amorphous InGaZnO$_4$ with a low mass density of 5.24 g cm⁻³, Ga atom (neighbours O at 1.96, 1.97, 2.00 and 2.01 Å; H at 1.58 Å; nearest metal Zn at 2.93 Å; 1.58 Å from the defect) at interstitial H (charge -1; as H on metal; nearest metals Ga at 1.6 Å, In at 2.7 Å, Ga at 2.7 Å, Ga at 2.9 Å and Zn at 2.9 Å)
functional: HSE06 ΔSCF on r2SCAN geometries
remark: not checked against measurements; a learned potential made the glass; usually not the lowest form at this charge; without the cell's charged background, about 0.2 eV higher per unit of positive charge
ΔBE(Ga 2p) relative to the Ga mean in the defect-free film: -0.11 eV